{"compound": "ZrTiMo", "space_group": "Imma, no. 74", "system": "(031) slab", "method": "DFT-r2SCAN", "work function [eV]": 3.47}
{"compound": "LaPd₃O₄", "space_group": "Pm3̄n, no. 223", "system": "(111) slab", "method": "DFT-r2SCAN", "work function [eV]": 3.74}
{"compound": "La₃N₂", "space_group": "C2/m, no. 12", "system": "(001) slab", "method": "r²SCAN+rVV10", "work function [eV]": 3.45}
{"compound": "Nb₃B₂", "space_group": "P4/mbm, no. 127", "system": "(310) slab", "method": "DFT-PBEsol", "work function [eV]": 4.19, "lab value": "Nb3B2 (P4/mbm): work function = 3.37 eV (298 K)"}
{"compound": "MAX-phase Cr₂GaN", "system": "(101̄3) slab", "method": "DFT-r2SCAN", "work function [eV]": 4.59}
{"compound": "Ba₅Pd₂", "space_group": "C2/c, no. 15", "system": "(100) slab", "method": "DFT-r2SCAN", "work function [eV]": 2.28}
{"compound": "Fe₅CoGe₆", "space_group": "P2/m, no. 10", "system": "(101) slab", "method": "DFT-r2SCAN", "work function [eV]": 4.51}
{"compound": "HfZr₃", "space_group": "P6₃/mmc, no. 194", "system": "(0001) slab", "method": "DFT-r2SCAN", "work function [eV]": 4.28}
{"compound": "CsFeAs", "space_group": "P4/nmm, no. 129", "system": "(001) slab", "method": "r²SCAN+rVV10", "work function [eV]": 2.31}
{"compound": "ZrCuGe2", "space_group": "P4/nmm", "system": "(001) surface", "method": "DFT-r2SCAN", "work function [eV]": 4.88}
{"compound": "Nb3O", "space_group": "R-3c", "system": "(20-25) surface", "method": "DFT-r2SCAN", "work function [eV]": 3.67}
{"compound": "Cu₂Si", "space_group": "P6̄2m, no. 189", "system": "(303̄2) slab", "method": "DFT-r2SCAN", "work function [eV]": 4.65}
{"compound": "LiCa2Pd3", "space_group": "R-3m", "system": "(01-12) surface", "method": "DFT-r2SCAN", "work function [eV]": 3.01}
{"compound": "Sr5Bi3", "space_group": "P63/mcm", "system": "(10-12) surface", "method": "r²SCAN+rVV10", "work function [eV]": 3.14}
{"compound": "TiCrAs₂", "space_group": "P3̄m1, no. 164", "system": "(101̄0) slab", "method": "DFT-r2SCAN", "work function [eV]": 5.04}
{"compound": "Ti6N5", "space_group": "C2/m", "system": "(101) surface", "method": "DFT-r2SCAN", "work function [eV]": 2.94}
{"compound": "Nb₂SiC", "space_group": "P6₃/mmc, no. 194", "system": "(101̄0) slab", "method": "DFT-r2SCAN", "work function [eV]": 4.08}
{"compound": "Mn₆GeSi", "space_group": "P4/mmm, no. 123", "system": "(112) slab", "method": "DFT-r2SCAN", "work function [eV]": 4.48}
{"compound": "Zr₂Si", "space_group": "I4/mcm, no. 140", "system": "(111) slab", "method": "r²SCAN+rVV10", "work function [eV]": 3.74}
{"compound": "Ti₂CSb", "space_group": "P6₃/mmc, no. 194", "system": "(0001) slab", "method": "DFT-PBEsol", "work function [eV]": 5.16}
{"compound": "kravtsovite (PdAg₂S)", "system": "(130) slab", "method": "RPBE", "work function [eV]": 4.28}
{"compound": "MgZr₆N", "space_group": "P1̄, no. 2", "system": "(001) slab", "method": "DFT-r2SCAN", "work function [eV]": 3.43}
{"compound": "RuCuBe2", "space_group": "P4/mmm", "system": "(112) surface", "method": "DFT-r2SCAN", "work function [eV]": 4.59}
{"compound": "ZrNb2Tc", "space_group": "Immm", "system": "(101) surface", "method": "DFT-r2SCAN", "work function [eV]": 3.64}